DFT results

We ran RPBE on Zn grain boundary diffusion along the Σ9 (221)[1-10] symmetric tilt boundary in fcc Cu (remark: the same calculation in r2SCAN missed its lab check) and found that its relative energy of substitutional Zn, referenced to the most stable Zn state there is 0.00 eV, its excess energy of the Zn_Cu–V_Cu defect complex over the most favorable Zn state there is 0.39 eV and its relative energy of the Zn interstitial or interstitialcy, referenced to the most stable Zn state there is 0.83 eV.